tetragonal (P42/nmc) ZrO2 co-doped with La on 3.12% and Al on 3.12% of the cation sites, with compensating vacancies on 1.56% of the O sites, stress-free, one quasi-random Zr30LaAlO63 cell by DFT-HSE06 (remark: not checked against measurements; the tetragonal cell is distorted, and is tetragonal only on average) => shortest cell edge in the pseudocubic setting 5.090 Å, intermediate edge length of the pseudocubic cell 5.101 Å, longest cell edge in the pseudocubic setting 5.216 Å
antipolar Pbca-HfO2 with 6.25% Ce on the cation sublattice and sequential dopant filling of adjacent (010) cation planes (indexed in the polar cell), stress-free, Hf30Ce2O64 cell by DFT-PBEsol => shortest cell edge in the pseudocubic setting 5.022 Å, intermediate edge length of the pseudocubic cell 5.070 Å, longest cell edge in the pseudocubic setting 5.237 Å
monoclinic (P21/c) ZrO2 with Ge on 12.5% of the cation sites, stress-free, one quasi-random Zr28Ge4O64 cell by DFT-PBEsol (remark: not checked against measurements) => shortest cell edge in the pseudocubic setting 5.096 Å, intermediate edge length of the pseudocubic cell 5.126 Å, longest cell edge in the pseudocubic setting 5.342 Å
tetragonal (P42/nmc) phase of HfO2 doped with Pr on 6.25% of cation sites, with 1.56% of the O sites vacant for charge compensation, stress-free, one quasi-random Hf30Pr2O63 cell by DFT-r2SCAN (remark: not checked against measurements; the tetragonal cell is distorted, and is tetragonal only on average) => shortest cell edge in the pseudocubic setting 5.102 Å, intermediate edge length of the pseudocubic cell 5.117 Å, longest cell edge in the pseudocubic setting 5.225 Å